crystal & symmetry & system & theory & calculated bandgap [eV] \\
\hline
Cs5AuO2Te & P4/mmm & - & HSE & 2.19 \\
YAuO2 & P63/mmc, hexagonal & +3% strain applied along the [11-20] axis & HSE06@PBE & 3.25 \\
C7H3IN4 & P21, monoclinic & under 1.5 GPa & HSE06+D3(BJ) & 3.28 \\
Rh3IrAl4 & P4/mmm, tetragonal & +1% isotropic strain within the (110) plane & DFT-LDA & 0.00 \\